DFT results

Q: What does LAK on r²SCAN geometries give for Cd-doped 4H-SiC (P6₃mc, 1.3×10²¹ cm⁻³, 2.78% of Si sites substituted) (r2SCAN cell dimensions of the dopant-free crystal, periodic neutral dopants, h site 4-fold coordinated by C, local point group 3m, spin-orbit effects excluded) (remark: not checked against measurements; another form is close in energy, and other methods may prefer it; the valence band edge is ill-defined)?
A: The calculated mean energy of the majority-spin in-gap impurity band above the valence band maximum is 0.15 eV, the calculated energy of the in-gap impurity band bottom in the majority-spin channel with respect to the valence band edge is -0.02 eV, the calculated upper edge of the majority-spin impurity band in the gap, measured from the valence band maximum is 0.40 eV, the electron occupancy of the in-gap impurity band in the majority-spin channel is 100 %, the fraction of the majority-spin in-gap impurity band localized on Cd is 16 % and the degree of localisation of the majority-spin in-gap impurity band on the atoms neighbouring Cd is 37 %.

Task: estimate the LAK ΔSCF on r²SCAN geometries result for an In atom (neighbours O at 2.18, 2.19, 2.30, 2.37 and 2.45 Å; H at 1.72 Å; nearest metal Ga at 3.10 Å; 1.72 Å from the defect) at an O vacancy with one H 3.2 Å away (charge -1; as H on metal; the missing O was bonded to 2 In, 1 Ga and 1 Zn; the metals nearest to the vacant site are Ga at 1.5 Å, In at 1.9 Å, In at 2.1 Å, Ga at 3.7 Å and In at 3.8 Å) in a-In–Ga–Zn–O with cation ratio In:Ga:Zn = 4:1:1 (remark: not checked against measurements; a learned potential made the glass; it may ionize in a larger cell; metals trap two of the electrons, and in HSE06 such forms are almost never as stable as charge +1; includes a lasting rearrangement of the glass; without the cell's charged background, about 0.2 eV higher per unit of positive charge).
Answer: In 3d XPS binding energy shift vs. the mean over In atoms in the defect-free film 0.04 eV

Task: estimate the DD-PBE0 on HSE06 geometries result for the H_i-Mg_Ga complex in zinc-blende gallium arsenide (charge -1, spin 1/2, about Cs symmetry, nucleus: As with 1 H at 1.71 Å, 3 Ga at 2.45 to 2.57 Å and 1 Mg at 2.58 Å, 1.71 Å from the atom with the most spin) (remark: this charge is never the stable one; not fully relaxed).
Answer: arsenic-75 quadrupolar coupling constant CQ 109 MHz and net spin within the atom's Voronoi cell 0.120 electrons

Q: What does DFT-PBEsol give for the band of the Si-N stretch of NH bonded to two Si (mixed with the Si-N stretch of NH2 bonded to Si; one mode per cell) at the reacting site after the step N-H* + Hf(NMe2)4 → N-Hf(NMe2)3* + HNMe2 on a-Si3N4 with 4.3 NH2 sites/nm² and 4.3 NH sites/nm² (lateral cell size 1.2 nm²) (remark: one small patch, and a learned potential made the glass; the product may have lower forms)?
A: The ⟨d⟩ of the stretching bonds is 1.725 Å.

Task: estimate the DFT (r2SCAN) result for Tc on Ti's site in tetragonal SrTiO3 [I4/mcm] (net spin 2 μB at charge +1 and 3 μB at charge 0) (remark: depends on the cell's size; may include a distortion of the host itself; such values missed their lab check).
Answer: E_rel (q = +1, from the q = 0 geometry) 0.78 eV, dimensionless Huang–Rhys coupling constant S for the defect relaxing in charge state +1 from its charge 0 geometry 13, effective phonon energy at charge +1, +1/0 configuration coordinate 48 meV, E_rel (q = 0, from the q = +1 geometry) 0.79 eV, dimensionless Huang–Rhys coupling constant S for the defect relaxing in charge state 0 from its charge +1 geometry 13 and effective phonon energy at charge 0, +1/0 configuration coordinate 50 meV

Q: What does LAK on r²SCAN geometries give for an O atom (bonded to 3 Ga; 3.14 Å from the defect) at an O vacancy (charge +2; the missing O was bonded to 3 Ga; nearest metals Ga at 1.8 Å, Ga at 1.9 Å, Ga at 2.6 Å, Ga at 3.2 Å and Ga at 3.3 Å) in amorphous Ga-Zn oxide (Ga:Zn = 5:1) (remark: such values missed their lab check; a learned potential made the glass; includes a lasting rearrangement of the glass)?
A: The ¹⁷O C_Q is 5.61 MHz.

Q: What does transition-state theory on RPBE//r²SCAN+rVV10 give for the ligand transfer F* + SiCl4 → Cl* + SiFCl3, which hands Cl to a top Zr atom (originally bonded to 5 F and 3 O; already with 1 Cl in place of as many F) on fluorinated monoclinic ZrO2(-111), with 18.0 F per nm² (1.33 nm² cell) (remark: r2SCAN+rVV10 missed its lab check on barriers; a higher saddle may lie on the way; the starting surface has a lower form; the surface is metastable, as it has a lower form)?
A: The log10 of the rate per vacant site in s⁻¹ for barrier crossing from the gas phase, 1 Torr and 150 °C is -30.5, the log10 of the rate per vacant site in s⁻¹ for barrier crossing from the gas phase, 1 Torr and 250 °C is -24.6 and the log10 of the rate per vacant site in s⁻¹ for barrier crossing from the gas phase, 1 Torr and 350 °C is -20.6.

Q: What does transition-state theory on ωB97M-V//r²SCAN+rVV10 give for the reaction O-WF5* + BH3 → O-WHF4* + BH2F (ligand swap with a co-reactant; following O-H* + WF6 → O-WF5* + HF; the grafted W is bonded to one O of the surface) on α-cristobalite SiO2(101) with 4.9 Q3 silanols (single Si-OH) per nm² (1.63 nm² slab cell) (remark: not checked against measurements; a higher saddle may lie on the way; a lower path may exist; the products lie above the transition state; this method's largest rise lies between other states)?
A: The log₁₀ of the rate of crossing the barrier from the gas, per free site, in s⁻¹, at p = 1 Torr and T = 100 °C is 1.4, the log₁₀ of the rate of crossing the barrier from the gas, per free site, in s⁻¹, at p = 1 Torr and T = 200 °C is 1.3, the log₁₀ of the rate of crossing the barrier from the gas, per free site, in s⁻¹, at p = 1 Torr and T = 300 °C is 1.3, the log₁₀ of the rate of crossing the barrier from the gas, per free site, in s⁻¹, at p = 1 Torr and T = 400 °C is 1.3, the log10(k/s⁻¹) from the adsorbed state at 100 °C is 2.6 and the log10(k/s⁻¹) from the adsorbed state at 200 °C is 4.7.

Task: estimate the RPBE//rev-vdW-DF2 result for the reaction Rh(acac)3* → Rh(acac)2* + acac* on Rh(111) precovered with 3.2 C2H5 per nm² (1.57 nm² cell, acac: acetylacetonate) (remark: DFT didn't follow the whole path; the clean surface's value is doubtful).
Answer: transition-state energy relative to that on the clean surface, both referenced to the gas phase 2.75 eV

Q: What does optB88-vdW on rev-vdW-DF2 geometries give for an ordered monolayer of the thiol C18H38S (R-SH → RS* + ½ H2, R = octadecyl) on bare (0001)-oriented ruthenium surface (1-molecule cell, 3.97 molecules/nm²) (remark: not checked against measurements)?
A: The energy of reaction per attached molecule starting from the unfunctionalised substrate and the gas (negative if downhill) is -4.19 eV.

Q: What does HSE06 on r²SCAN geometries give for an O atom (neighbours Ga at 1.86 Å (which has 5 O), Ga at 1.91 Å (4 O), Ga at 1.97 Å (6 O); 2.93 Å from the defect) at an O vacancy with one H 3.3 Å away (charge 0; as H on metal; the missing O was bonded to 3 Ga; the metals nearest to the vacant site are Ga at 1.4 Å, Ga at 1.8 Å, Ga at 2.2 Å, Ga at 3.2 Å and Ga at 3.6 Å) in amorphous oxide of In and Ga in the atomic ratio 1:5 (remark: not checked against measurements; a learned potential made the glass; this form is never the stable one in HSE06)?
A: The ¹⁷O isotropic hyperfine coupling constant is -40.1 MHz, the principal value of A(¹⁷O) with the smallest magnitude is -27.1 MHz, the intermediate-magnitude principal value of the ¹⁷O hyperfine tensor is -27.4 MHz and the ¹⁷O HFC tensor principal value of greatest magnitude is -65.9 MHz.

Q: What does r²SCAN on HSE06 geometries give for Mg on Si's site next to interstitial O in 4H-SiC [P63mc] (4H polytype, charge -1, spin 1/2, on the quasi-cubic site of Si, about Cs symmetry, nucleus: C with 1 O at 1.35 Å, 2 Si at 1.81 Å and 1 Mg at 2.34 Å, with the most spin) (remark: in a test radical the isotropic part was over 25% off the all-electron value)?
A: The ¹³C Fermi contact term a is 125 MHz and the ¹³C anisotropic hyperfine parameter b (A∥ = a + 2b) is 67.6 MHz.

Task: estimate the PBEsol ΔSCF on HSE06 geometries result for a Si atom (bonded to 3 O at 1.59 to 1.91 Å and 1 C at 1.87 Å; 2.7 Å from the defect's centre; 0.7 Å into the amorphous SiO2 from the interface) at an O vacancy (charge +2; 0.3 Å into the amorphous SiO2 from the interface) in a stack of 4H-SiC(1-100)/SiO2 interface structure (remark: atoms' shifts narrowly missed their lab check; one small model of the interface; the frozen core made Si's shifts 12% too large in test molecules).
Answer: Si 2p core-level shift relative to the same atom in the defect-free structure 1.69 eV, initial-state Si 2p binding energy shift relative to the same atom in the defect-free structure 1.96 eV and final-state relaxation contribution to the Si 2p BE shift vs. the same atom with no defect -0.27 eV

Q: What does PBEsol ΔSCF on r²SCAN+rVV10 geometries give for a Si atom (in H8NSi3; bonded to 2 H and N, and to O of the surface) of reacted trisilylamine (split into H8NSi3 (on Cu and O) and H (on Cu)) on bare (111) face of Cu2O (surface coverage 0.81 nm⁻²) (remark: not checked against measurements; another termination may be more stable; the surface is metastable, as it has a lower form; other products may be lower)?
A: The Si 2p3/2 photoelectron binding-energy shift ΔEb, taking Si bonded to 3 H and N in gaseous SiH3(NSi2H6) as zero is -0.48 eV.

Task: estimate the HSE06 ΔSCF on r²SCAN+rVV10 geometries result for an N atom (in C6H18N3Ti; bonded to 2 C and Ti; one of 3 alike) of the adsorbed product of the step O-H* + Ti(NMe2)4 → O-Ti(NMe2)3* + HNMe2 on AlN(10-10) surface with every topmost Al capped by one OH and every topmost N by one H (surface coverage 1.08 nm⁻²) (remark: not checked against measurements; the surface is metastable, as it has a lower form; the product may have lower forms).
Answer: N 1s photoemission binding-energy shift ΔEb from the N site bonded to 2 C and Ti in an isolated TDMAT molecule 0.01 eV

Task: estimate the transition-state theory with Eckart tunneling on r²SCAN-D4//ωB97X-D3(BJ) result for the gas-phase abstraction Rh(EtCp)(chd) + CH3 → Rh(cyclo[CH2CHCHCHCHCH])(EtCp) + CH4 (chd: 1,3-cyclohexadiene) (remark: not checked against measurements).
Answer: log10 k at 100 °C (high-pressure limit, k in cm³ molecule⁻¹ s⁻¹) -14.7, log10 k at 200 °C (high-pressure limit, k in cm³ molecule⁻¹ s⁻¹) -14.4, log10 k at 300 °C (high-pressure limit, k in cm³ molecule⁻¹ s⁻¹) -14.2 and log10 k at 400 °C (high-pressure limit, k in cm³ molecule⁻¹ s⁻¹) -14.0